First-principles data

- Ga2AlInAs3Sb [Cm], -1% biaxial strain in the (100) plane: GGA-PBEsol lowest optical-branch frequency at the BZ center (negative for an imaginary mode) 56.76 1/cm
- Ba₂NiCd [R3m, No. 160]: GGA-PBEsol lowest optical-branch frequency at the BZ center (negative for an imaginary mode) 46.14 1/cm
- La₂ZnGe [Fm-3m, No. 225]: HSE06 hybrid DFT lowest optical-branch frequency at the BZ center (negative for an imaginary mode) 110.3 1/cm
- Sn₄SiGe₃ [P3m1, No. 156]: PET-OMAD-S (machine-learned potential) lowest optical-branch frequency at the BZ center (negative for an imaginary mode) 31.94 1/cm
- Ag₂InGaO₄ [P-3m1, No. 164]: GGA-PBEsol lowest optical-branch frequency at the BZ center (negative for an imaginary mode) 30.81 1/cm
- PdZr2 [I4/mcm]: GGA-PBEsol lowest optical-branch frequency at the BZ center (negative for an imaginary mode) 101.6 1/cm
- Sr₂AgZn [Fm-3m, No. 225]: GGA-PBEsol lowest optical-branch frequency at the BZ center (negative for an imaginary mode) 60.07 1/cm, electron-phonon coupling strength λ 0.465, electronic mean free path at room temperature 6.029 nm
- full-Heusler LiPd₂Si: HSE06 hybrid DFT lowest optical-branch frequency at the BZ center (negative for an imaginary mode) 139.3 1/cm
- RbY2CsS4 [P-6m2]: PBEsol+SOC lowest optical-branch frequency at the BZ center (negative for an imaginary mode) 46.70 1/cm
- TiPt₂ [Cmcm, No. 63]: GGA-PBEsol lowest optical-branch frequency at the BZ center (negative for an imaginary mode) 38.72 1/cm, electron-phonon coupling strength λ 1.035, electronic mean free path at room temperature 2.296 nm
- Fe₅SiAs [P4/mmm, No. 123]: GGA-PBEsol lowest optical-branch frequency at the BZ center (negative for an imaginary mode) 103.5 1/cm
- Sr₄Au₄BiSb₃ [P-43m, No. 215]: GGA-PBEsol lowest optical-branch frequency at the BZ center (negative for an imaginary mode) 32.71 1/cm
- ZrP₂O₆F₂ [P-3m1, No. 164], ε_biax = +2% in the (0001) plane: SevenNet-0+D3(BJ) (machine-learned potential) lowest optical-branch frequency at the BZ center (negative for an imaginary mode) 52.94 1/cm
- CaAg₂Ge₂ [I4/mmm, No. 139]: HSE06 hybrid DFT lowest optical-branch frequency at the BZ center (negative for an imaginary mode) 67.56 1/cm
- C40 VSi₂ [P6₂22, No. 180], uniaxial strain ε = +1.2% along [11-20]: CHGNet 0.3.0 (machine-learned potential) lowest optical-branch frequency at the BZ center (negative for an imaginary mode) 79.97 1/cm
- La₃YO [Pm-3m, No. 221], external pressure of 0.5 GPa: r2SCAN meta-GGA lowest optical-branch frequency at the BZ center (negative for an imaginary mode) 87.44 1/cm
- SrTiPt₂Al [I-4m2, No. 119]: GGA-PBEsol lowest optical-branch frequency at the BZ center (negative for an imaginary mode) 103.2 1/cm, phonon-limited basal-plane resistivity at room temperature 70.94 uOhm cm, c-axis resistivity due to electron-phonon scattering at room temperature 134.6 uOhm cm, electron-phonon coupling strength λ 0.632, electronic mean free path at room temperature 2.201 nm
- V₂CN [P-6m2, No. 187]: optB88-vdW lowest optical-branch frequency at the BZ center (negative for an imaginary mode) 284.7 1/cm
- VRu₂Zn [P4/mmm, No. 123]: r2SCAN meta-GGA lowest optical-branch frequency at the BZ center (negative for an imaginary mode) 89.35 1/cm
- CdGa4P4Se [R3m], +1% uniaxial strain along [0001]: GGA-PBEsol lowest optical-branch frequency at the BZ center (negative for an imaginary mode) 36.19 1/cm
- Ti₂S [P6₃/mmc, No. 194], with the lattice vectors of Ti₂Se: HSE06 hybrid DFT lowest optical-branch frequency at the BZ center (negative for an imaginary mode) 115.6 1/cm
- HfSH₂ [Pmn2₁, No. 31], with the lattice vectors of HfSeH₂: MACE-MPA-0 (machine-learned potential) lowest optical-branch frequency at the BZ center (negative for an imaginary mode) 73.90 1/cm
- NiCu₃Ag₂ [P-3m1, No. 164], uniaxial strain ε = +2% along [0001]: EAM (force field) lowest optical-branch frequency at the BZ center (negative for an imaginary mode) 38.82 1/cm
- Zr₈AlIn [P4/m, No. 83]: r2SCAN meta-GGA lowest optical-branch frequency at the BZ center (negative for an imaginary mode) 80.92 1/cm
- L10 TiAl, [001]–[110] shear strain: +3.6%: r2SCAN meta-GGA lowest optical-branch frequency at the BZ center (negative for an imaginary mode) 269.0 1/cm
- Ca₆S₅Se [C2/m, No. 12], external pressure of 6 GPa: r2SCAN meta-GGA lowest optical-branch frequency at the BZ center (negative for an imaginary mode) 138.3 1/cm, ⟨ε∞⟩ 4.874, directionally averaged long-wavelength refractive index 2.208
- Cu₂Au₂Ag [C2/c, No. 15], ε_biax = +0.75% in the (001) plane: GGA-PBEsol lowest optical-branch frequency at the BZ center (negative for an imaginary mode) 39.10 1/cm
- NbNi2Cu [P4/mmm], on the lattice of NbIr2Cu: r2SCAN meta-GGA lowest optical-branch frequency at the BZ center (negative for an imaginary mode) 96.22 1/cm
- InGa5N6 [P3m1]: r2SCAN meta-GGA lowest optical-branch frequency at the BZ center (negative for an imaginary mode) 62.93 1/cm
- HfSeH₂ [R3m, No. 160]: vdW-DF3-opt1 lowest optical-branch frequency at the BZ center (negative for an imaginary mode) 169.3 1/cm
- LaSb₂O₄I [P4/mmm, No. 123]: GGA-PBEsol lowest optical-branch frequency at the BZ center (negative for an imaginary mode) 42.69 1/cm
- Cs₂Cd₂SSe₂ [C2/m, No. 12]: HSE06 hybrid DFT lowest optical-branch frequency at the BZ center (negative for an imaginary mode) 29.60 1/cm